DFT results

- trigonal Rb$_{3}$NaMg$_{2}$Br$_{8}$ in P$\bar{3}$m1, no. 164: r2SCAN+rVV10 shifted to the HSE06 gap direct-transition absorption onset at α = 1 × 10⁴ cm⁻¹ 5.40 eV, computed offset of the absorption onset above the band gap 0.09 eV, direct-transition absorption onset at α = 10 × 10⁴ cm⁻¹ 6.36 eV, α$_{dir}$(589 nm) 0.00 per μm, η$_{max}$ of an ideal 0.5 μm thick solar cell (direct transitions only) 0.0 %
- tetragonal ZnGa$_{2}$S$_{4}$ in I$\bar{4}$2m, no. 121: r2SCAN shifted to the HSE06 gap direct-transition absorption onset at α = 1 × 10⁴ cm⁻¹ 3.19 eV, computed offset of the absorption onset above the band gap 0.07 eV, direct-transition absorption onset at α = 10 × 10⁴ cm⁻¹ 4.20 eV, α$_{dir}$(589 nm) 0.00 per μm, η$_{max}$ of an ideal 0.5 μm thick solar cell (direct transitions only) 2.7 %
- hexagonal LaZnAl$_{11}$O$_{19}$ in P6$_{3}$mc, no. 186: r2SCAN shifted to the HSE06 gap direct-transition absorption onset at α = 1 × 10⁴ cm⁻¹ 7.03 eV, computed offset of the absorption onset above the band gap 0.19 eV, direct-transition absorption onset at α = 10 × 10⁴ cm⁻¹ 7.41 eV, α$_{dir}$(589 nm) 0.00 per μm, η$_{max}$ of an ideal 0.5 μm thick solar cell (direct transitions only) 0.0 %
- Na2BaSrBr6 in R3: r2SCAN+rVV10 shifted to the HSE06 gap direct-transition absorption onset at α = 1 × 10⁴ cm⁻¹ 5.72 eV, computed offset of the absorption onset above the band gap 0.08 eV, direct-transition absorption onset at α = 10 × 10⁴ cm⁻¹ 6.45 eV, α$_{dir}$(589 nm) 0.00 per μm, η$_{max}$ of an ideal 0.5 μm thick solar cell (direct transitions only) 0.0 %
- tetragonal CsNaH$_{2}$ in P4/nmm, no. 129: r2SCAN shifted to the HSE06 gap direct-transition absorption onset at α = 1 × 10⁴ cm⁻¹ 4.06 eV, computed offset of the absorption onset above the band gap 0.37 eV, direct-transition absorption onset at α = 10 × 10⁴ cm⁻¹ 4.54 eV, α$_{dir}$(589 nm) 0.00 per μm, η$_{max}$ of an ideal 0.5 μm thick solar cell (direct transitions only) 0.0 %
- tetragonal Sr$_{5}$PoSe$_{4}$ in I4/m, no. 87: r2SCAN+rVV10 shifted to the HSE06 gap direct-transition absorption onset at α = 1 × 10⁴ cm⁻¹ 3.16 eV, computed offset of the absorption onset above the band gap 0.38 eV, direct-transition absorption onset at α = 10 × 10⁴ cm⁻¹ 3.64 eV, α$_{dir}$(589 nm) 0.00 per μm, η$_{max}$ of an ideal 0.5 μm thick solar cell (direct transitions only) 3.0 %
- monoclinic C$_{15}$H$_{18}$N$_{4}$O$_{3}$ in P2$_{1}$, no. 4: r2SCAN+rVV10 shifted to the HSE06 gap direct-transition absorption onset at α = 1 × 10⁴ cm⁻¹ 4.39 eV, computed offset of the absorption onset above the band gap 0.03 eV, direct-transition absorption onset at α = 10 × 10⁴ cm⁻¹ 5.11 eV, α$_{dir}$(589 nm) 0.00 per μm, η$_{max}$ of an ideal 0.5 μm thick solar cell (direct transitions only) 0.0 %
- C14H10N4O6 in P21/c: r2SCAN+rVV10 shifted to the HSE06 gap direct-transition absorption onset at α = 1 × 10⁴ cm⁻¹ 2.95 eV, computed offset of the absorption onset above the band gap 0.14 eV, direct-transition absorption onset at α = 10 × 10⁴ cm⁻¹ 2.95 eV, α$_{dir}$(589 nm) 0.00 per μm, η$_{max}$ of an ideal 0.5 μm thick solar cell (direct transitions only) 4.0 %
- ZnMnAs2O7 in P21/c: r2SCAN+U shifted to the HSE06 gap direct-transition absorption onset at α = 1 × 10⁴ cm⁻¹ 4.35 eV, computed offset of the absorption onset above the band gap 1.25 eV, direct-transition absorption onset at α = 10 × 10⁴ cm⁻¹ 5.73 eV, α$_{dir}$(589 nm) 0.00 per μm, η$_{max}$ of an ideal 0.5 μm thick solar cell (direct transitions only) 0.5 %
- orthorhombic LaCoB$_{3}$O$_{7}$ in Cmme, no. 67: r2SCAN+U shifted to the HSE06 gap direct-transition absorption onset at α = 1 × 10⁴ cm⁻¹ 4.97 eV, computed offset of the absorption onset above the band gap 0.80 eV, direct-transition absorption onset at α = 10 × 10⁴ cm⁻¹ 6.06 eV, α$_{dir}$(589 nm) 0.00 per μm, η$_{max}$ of an ideal 0.5 μm thick solar cell (direct transitions only) 0.0 %
- orthorhombic Ho$_{2}$SiO$_{4}$Se in Pbcm, no. 57: r2SCAN shifted to the HSE06 gap (remark: 4f levels left out) direct-transition absorption onset at α = 1 × 10⁴ cm⁻¹ 3.81 eV, computed offset of the absorption onset above the band gap 0.09 eV, direct-transition absorption onset at α = 10 × 10⁴ cm⁻¹ 3.95 eV, α$_{dir}$(589 nm) 0.00 per μm, η$_{max}$ of an ideal 0.5 μm thick solar cell (direct transitions only) 0.2 %
- monoclinic Pr$_{3}$Si$_{2}$O$_{7}$Cl$_{3}$ in P2$_{1}$, no. 4: r2SCAN shifted to the HSE06 gap (remark: 4f levels left out) direct-transition absorption onset at α = 1 × 10⁴ cm⁻¹ 6.47 eV, computed offset of the absorption onset above the band gap 0.13 eV, direct-transition absorption onset at α = 10 × 10⁴ cm⁻¹ 6.86 eV, α$_{dir}$(589 nm) 0.00 per μm, η$_{max}$ of an ideal 0.5 μm thick solar cell (direct transitions only) 0.0 %